compound & case & theory & average distance between the defect C atom and 3 neighboring C atoms [Å] \\
\hline
4H-silicon carbide & C_Si-S_C, 4H host, defect with charge 0 and Cs point-group symmetry & RPBE at r2SCAN's lattice & 1.606 \\